We ran r2SCAN+rVV10 on P2N6H10S [P21/c] and found that its mean Bader charge (P) is 3.45 e, its mean Bader charge (N) is -1.72 e, its mean Bader charge (H) is 0.45 e and its mean Bader charge (S) is -1.06 e.

When Sn2Mg5 [Cmcm] is calculated with r²SCAN, the mean Bader charge (Mg) is 1.18 e and the mean Bader charge (Sn) is -2.96 e.

We ran r²SCAN on Ca5CuAu2 [Pbam] and found that its states at Fermi level with spin-orbit coupling is 0.51 per eV per atom.

We ran r2SCAN+rVV10 on C18H9F4NO2 [P-1] and found that its nearest neighbours (C–H) is 1.08 Å, its nearest neighbours (O–N) is 1.22 Å, its nearest neighbours (C–F) is 1.32 Å and its nearest neighbours (C–C) is 1.38 Å.

When NbCo4Ni [F-43m] is calculated with r²SCAN, the site moments (Nb) is -0.52 μB, the site moments (Co) is 1.79 μB and the site moments (Ni) is 0.25 μB.

When AmTiO3Cl [C2/m] is calculated with r²SCAN, the sizes of spin moments (with spin-orbit coupling, Am) is 5.10 μB and the net spin moment (with spin-orbit coupling) is 5.83 μB per formula unit.

When Sr3Pd2Ag4 [C2/m] is calculated with r²SCAN, the interband ε2 (0.5 eV) is 8.4, the interband ε2 (0.75 eV) is 4.2, the interband ε2 (1 eV) is 7.5, the interband ε2 (1.25 eV) is 15, the interband ε2 (1.5 eV) is 13 and the interband ε2 (2 eV) is 14.

When GaPd8V2 [C2/m] is calculated with r²SCAN, the electrons per atom (filled shells, Ga 4p) is 2.1 and the band centre from the Fermi level (filled shells, Ga 4p) is -3.75 eV.

We ran r²SCAN on Cu2RbCs3F9 [P-3m1] and found that its mean Bader charge (Cs) is 0.92 e, its mean Bader charge (Rb) is 0.90 e, its mean Bader charge (Cu) is 1.57 e and its mean Bader charge (F) is -0.76 e.

We ran HSE on Cs2RbTl2Br7 [I4/mmm] and found that its calculated band gap is 0.00 eV.

When ZnPd2Y8 [C2/m] is calculated with r²SCAN, the states at the Fermi level per eV per atom of its element (Y 4d) is 1.04, the states at the Fermi level per eV per atom of its element (Pd 4d) is 0.19 and the states at the Fermi level per eV per atom of its element (Zn 3d) is 0.018.

When CaAg4F6 [P1] is calculated with r2SCAN shifted to the HSE06 gap, the calculated onset above band gap is 0.45 eV, the onset of direct absorption at 10 per μm is 4.77 eV, the direct absorption at 589 nm is 0.00 per μm and the efficiency of an ideal solar cell 0.5 μm thick by direct absorption is 5.9 %.